formula  space group  case  method  remark  result
GdPdCd  P-62m  -  DFT (PBEsol)  -  average DOS within approximately ±0.4 eV of the Fermi level 1.017 states/eV per atom; spin polarization ratio near the Fermi energy -32.69 %; maximum atom-resolved spin moment 7.035 μB
BaMgY2O5  Immm  -  HSE06 hybrid DFT  -  volume 13.7 Å³ per atom
PtNi6Ge  P-6m2  neutral H at an interstitial site, periodic cell with 24 atoms  DFT (PBEsol)  -  max. displacement of host atoms 0.036 Å
Ti2WMoC3  P1  Ta at the Mo position, substituted fraction x = 1/4  r²SCAN+SOC  doubtful: it includes the strain energy of another functional's geometry  ΔE_sub -0.77 eV
WMoSe2Te2  Cm  isolated sheet, 1L  MS2  -  ionization potential 5.06 eV
iron monoboride  Cmcm  Sc at the Fe position, substituted fraction x = 1/12  DFT (PBEsol)  -  average DOS within approximately ±0.4 eV of the Fermi level 0.710 states/eV per atom; spin polarization ratio near the Fermi energy -40.36 %; net spin magnetic moment per cell 10.21 μB; maximum atom-resolved spin moment 1.181 μB
In5GaTe4Se2  P3m1  Si at the In position (site 4 of 5), substituted fraction x = 1/15  r2SCAN meta-GGA  -  lattice parameter along the a axis 4.268 Å; lattice constant c 21.05 Å; ⟨d⟩ from the doped site to its 6 NNs 2.955 Å; ΔV_atom/V_atom -0.718 %
MoRu7Co2  Cm  neutral Co vacancy (site 1 of 2), periodic cell with 30 atoms  HSE06 hybrid DFT  -  average DOS within approximately ±0.4 eV of the Fermi level 0.773 states/eV per atom
Sr3RuC4  C2/m  -  DFT (PBEsol)  -  Debye temperature from elastic wave velocities 295.8 K
Pd3In (311)  Pm-3m  slab thickness = 7.2 Å  v2-sregTM  -  calculated band-gap energy 0.00 eV
Ca4Y3ScTe8  R-3m  Ta at the Y position, substituted fraction x = 1/6  r²SCAN+SOC  -  average DOS within approximately ±0.4 eV of the Fermi level 0.377 states/eV per atom
Y3Ni8Ag  R3m  Sc at the Y position (next to 12 Ni and 4 Y), substituted fraction x = 1/9  r2SCAN meta-GGA  -  ΔE_sub -0.31 eV
Ca3Ir2Zn3 (001)  Cmcm  slab thickness = 14.8 Å  DFT (PBEsol)  -  work function Φ 3.89 eV
Hf3Zr2C5  I4/mmm  (110) surface, 9.3 Å film  DFT (PBEsol)  -  calculated band-gap energy 0.00 eV
SmCuSi  P63/mmc  -  TM  doubtful: it includes the strain energy of another functional's geometry  formation energy from the elements -0.53 eV atom⁻¹
HfTa2Nb2  -  film with its surfaces parallel to the (0001) planes, thickness t ≈ 10 Å (ordered-cell indices)  HSE06 hybrid DFT  -  calculated band-gap energy 0.00 eV